DFT (r2SCAN) run on Ti [P6_3/mmc] (remark: not checked against measurements) finished: bulk ballistic conductance per unit area along [2-1-10] at 300 K = 0.612 ×10¹⁵ S/m²
DFT (r2SCAN) run on SiTa2 [I4/mcm] (remark: not checked against measurements) finished: bulk ballistic conductance per unit area along [110] at 300 K = 0.409 ×10¹⁵ S/m²
DFT (r2SCAN) run on CTa [Fm-3m] (remark: not checked against measurements) finished: bulk ballistic conductance per unit area along [001] at 300 K = 0.941 ×10¹⁵ S/m²
DFT (r2SCAN) run on Al3Hf [I4/mmm], D022 structure (remark: not checked against measurements) finished: bulk ballistic conductance per unit area along [11-1] at 300 K = 0.485 ×10¹⁵ S/m²
PBEsol + non-self-consistent spin-orbit coupling on rescaled r2SCAN geometries run on Re [P6_3/mmc] (remark: not checked against measurements) finished: bulk ballistic conductance per unit area along [11-20] at 300 K = 0.973 ×10¹⁵ S/m²
RPBE on rescaled r2SCAN geometries run on Si2Ta [P6_222] (remark: not checked against measurements) finished: bulk ballistic conductance per unit area along [11-2-3] at 300 K = 0.372 ×10¹⁵ S/m²
PBEsol + non-self-consistent spin-orbit coupling on rescaled r2SCAN geometries run on NZr [Fm-3m] (remark: not checked against measurements) finished: bulk ballistic conductance per unit area along [1-21] at 300 K = 1.15 ×10¹⁵ S/m²
PBEsol + non-self-consistent spin-orbit coupling on rescaled r2SCAN geometries run on Al3Pt2 [P-3m1] (remark: not checked against measurements) finished: bulk ballistic conductance per unit area along [2-1-10] at 300 K = 0.478 ×10¹⁵ S/m²